DFT results

Formula; System; Functional; Remark; Log10 of the equilibrium fractional coverage by the intact molecule, ignoring reactions (250 °C)
clean (110) surface of tungsten; "tetrakis(dimethylamido)hafnium adsorbed on a full inhibitor layer of aniline (bound by aniline → C6H6N* + ½ H2; 2.7 per nm²), less one molecule per cell,, supercell area 1.48 nm², p_gas = 10 Pa"; transition-state theory on r2SCAN+rVV10; "not checked against measurements; with estimated vibrations"; -5.7
clean TiN(100); "tricarbonyl(trimethylenemethane)ruthenium adsorbed on a full inhibitor layer of CF3C2H4SH (bound by CF3C2H4SH → C3H4SF3* + ½ H2; 5.6 per nm²), supercell area 1.78 nm², p_gas = 10 Pa"; transition-state theory on optB88-vdW//r2SCAN+rVV10; "not checked against measurements; with estimated vibrations"; -10.9
clean (110) surface of molybdenum; "tris(tert-butoxy)(hydroxy)silane adsorbed on a full inhibitor layer of (dimethylamino)trimethylsilane (bound by SiMe3(NMe2) → SiC5H14N* + ½ H2; 2.0 per nm²), less one molecule per cell,, supercell area 1.54 nm², p_gas = 10 Pa"; transition-state theory on rev-vdW-DF2//r2SCAN+rVV10; "not checked against measurements; with estimated vibrations"; -5.7
hydroxylated (-111) surface of monoclinic HfO2 with terminal and bridging OH coverages of 2.3 and 2.3 nm⁻², respectively; "HfCl4 adsorbed on a full inhibitor layer of aniline (bound by aniline + OH* → C6H6N* + H2O; 4.6 per nm²), supercell area 1.31 nm², p_gas = 10 Pa"; transition-state theory on optB88-vdW//r2SCAN+rVV10; "not checked against measurements; with estimated vibrations"; -9.0
bare Cu(111); (1,3-cyclohexadiene)(methylcyclopentadienyl)iridium adsorbed, 0.88 nm² cell, gas at 10 Pa; transition-state theory on rev-vdW-DF2//r2SCAN+rVV10; this method missed its lab check on desorption; -7.6
amorphous SiO2 with 4.1 OH per nm²; "HfCl4 adsorbed on a full inhibitor layer of (dimethylamino)dimethyl(octyl)silane (bound by SiMe2(nOct)(NMe2) + H* → SiC10H23* + C2H7N; 2.8 per nm²), less one molecule per cell,, 1.45 nm² cell, gas at 10 Pa"; transition-state theory on rev-vdW-DF2//r2SCAN+rVV10; "not checked against measurements; one patch of a glass that a learned potential made; the reference layer relaxed to a lower form; the slab has a lower form; with estimated vibrations"; -6.4
β-Si3N4(0001) with 6.0 OH and 6.0 NH per nm², carrying the product of O-H* + Ru(PhEt)(Et-chd) → O-Ru(PhEt)(Et-chd·H)*; H2 adsorbed, supercell area 1.50 nm², p_gas = 10 Pa; transition-state theory on optB88-vdW//r2SCAN+rVV10; "not checked against measurements; the slab has a lower form"; -7.2
Si(100)-(2×1), with one OH and one H on each dimer, and every OH on the same side of the row; (cyclopentadienyl)tris(dimethylamido)hafnium adsorbed, 1.18 nm² cell, gas at 10 Pa; transition-state theory on r2SCAN+rVV10; not checked against measurements; -7.9
clean (0001) surface of ruthenium; "tris(acetylacetonato)rhodium adsorbed on a full inhibitor layer of aniline (bound by aniline → C6H6N* + ½ H2; 1.9 per nm²), less one molecule per cell,, supercell area 1.57 nm², p_gas = 10 Pa"; transition-state theory on rev-vdW-DF2//r2SCAN+rVV10; "not checked against measurements; with estimated vibrations"; -4.7